compound, case, method, remark, shortest bond from adsorbate Si to surface Si [Å], longest Cl-Si bond length within the adsorbate [Å]
SiCl2 adsorbed on Si-terminated tetragonal MoSi2(112) precovered with 3.2 CH per nm², 1.24 nm² cell, rev-vdW-DF2, the surface itself rearranges, 2.41, 2.11